First-principles data

OH-terminated α-quartz SiO2(0001) with 9.7 OH nm⁻² as geminal silanols, surface O atom (bonded to Si, and to Zr of the adsorbate; accepting an H bond from O; 0.3 Å above the adsorbate-free surface's top heavy atom) beside reacted Zr(NEtMe)4 (turned into C12H33N4Zr (with H from the slab, on O)), coverage = 0.70/nm2
functional: r2SCAN+rVV10
remark: other products may be lower
d(O–Si): 1.61 Å
bond length between surface O and adsorbate Zr: 2.26 Å
H···acceptor distance of the hydrogen bond accepted from O: 1.58 Å

single gas-phase pair of neutral Fe and Tc atoms, ΔE = E_pair − ΣE_atom, lowest electronic state identified
functional: scalar-relativistic PBE0
remark: not checked against measurements
E_int at R = 0.6 Å: 987.0 eV
E_int at R = 0.7 Å: 529.7 eV
E_int at R = 0.8 Å: 293.6 eV
E_int at R = 0.9 Å: 168.5 eV
E_int at R = 1 Å: 98.42 eV
E_int at R = 1.1 Å: 57.30 eV

dissociative electron attachment to gas-phase SnCl(NH2) forming NH2⁻ and SnCl
functional: r2SCAN-D4//ωB97X-D3(BJ)
remark: not checked against measurements
0 K thermochemical threshold energy: 2.61 eV

short-circuited capacitor of tetragonal P4mm PbTiO3(001) with TiN(001) electrodes, 17 cation planes thick, ending in TiO2, rock-salt TiN strained to fit the film, abrupt single-domain model
functional: r2SCAN+rVV10
remark: not checked against measurements
minimum in-plane principal strain applied to the electrode to match the film (positive for tension): -8.1 %
algebraically larger principal strain of the electrode made commensurate with the film (compression negative): -8.1 %